First-principles data

trigonal LaMnFeCrN4 (P3_2, no. 145) by DFT-r2SCAN => enthalpy of formation -0.7 eV atom⁻¹
YCo5 (Imma) by DFT-r2SCAN => enthalpy of formation -0.1 eV atom⁻¹
AlRuO3 (P2/c) by DFT-r2SCAN => enthalpy of formation -2.1 eV atom⁻¹
monoclinic CuAsF5 (C2/c, no. 15) by r2SCAN+rVV10 => enthalpy of formation -2.0 eV atom⁻¹
orthorhombic BaZnTi2N4 (barium zinc titanium nitride) (Pmma, no. 51) by DFT-r2SCAN => enthalpy of formation -1.1 eV atom⁻¹
Fe7V3O16 (P1) by r2SCAN+U => enthalpy of formation -1.9 eV atom⁻¹
trigonal Cd6BeCoCr16S32 (P3m1, no. 156) by DFT-HSE06 => enthalpy of formation -1.0 eV atom⁻¹
triclinic PtTiF7 (platinum titanium fluoride) (P1, no. 1) by r2SCAN+rVV10 => enthalpy of formation -2.6 eV atom⁻¹